Computed values

crystal  space group  case  theory  result
Mo₂GeO₂  -  two-dimensional (2D) nanosheet  MS2  work function Φ 4.7 eV
InB₅N₃P₃  P3m1  -  LDA  density of states N(E) averaged over approximately EF ± 0.4 eV 0.096 states/eV per atom
ReWO₆  P4/mmm  -3.6% biaxial strain in the (001) plane, other dimensions held  GGA-PBE  ⟨dNN⟩ 1.842 Å; maximum first-shell O–neighbour separation r_max 1.927 Å
ZrCoH3  Cmcm  +3.38% shear strain between [001] and [010]  GGA-PBE  computed band-gap energy 0.0 eV
InLaN₂  P4/mmm  -  GGA-PBEsol  density of states N(E) averaged over approximately EF ± 0.2 eV 0.342 states/eV per atom; average electron speed at the Fermi level 3.044 10⁵ m/s
Y3InN4  I4/mmm  -  HSE03  computed Eg^dir 1.732 eV
GaTi₆BSb  P6̄  at 4 GPa  GGA-PBE  V/N 16 A^3/atom
Bi₂Ba₂O₂Se₃  C2/m  -1.5% uniaxial strain along [010]  GGA-PBEsol  orientationally averaged effective hole mass (harmonic average) 0.562 m_0; E_strain 1.362 meV/atom; σ (uniaxial, tension positive) -1.063 GPa